Calculated properties

crystal, space group, theory, volume [Å³/atom]
W2ReS6O3, Cmmm, GGA-PBE, 22.6